HSE06 run on 4H-CSi (space group P6_3mc), Y-for-Si substitution (Y_Si), 4H polytype, charge 0, spin 1/2, on the quasi-cubic site of Si, about Cs symmetry, nucleus: C with 4 Si at 1.91 to 1.95 Å and 1 Y at 2.91 Å, 3.2 Å from the atom with the most spin finished: A_iso(¹³C) = 1.71 MHz, axial component b of the carbon-13 hyperfine tensor (A∥ = a + 2b) = 3.07 MHz, site spin magnetisation (Voronoi-cell integration) = 0.027 electrons, s contribution to the site's PAW-sphere spin magnetisation = 0.001 electrons, spin-up minus spin-down p occupation in the atom's PAW sphere = 0.016 electrons
r²SCAN on HSE06 geometries run on C (space group Fd-3m), B on C's site next to a vacancy of C, charge 0, spin 1/2, about Cs symmetry, nucleus: C with 4 C at 1.51 to 1.56 Å, 1.51 Å from the atom with the most spin, mean of 2 alike (remark: may be spin-contaminated; in a test radical the isotropic part was over 25% off the all-electron value) finished: A_iso(¹³C) = -14.8 MHz, axial component b of the carbon-13 hyperfine tensor (A∥ = a + 2b) = 1.46 MHz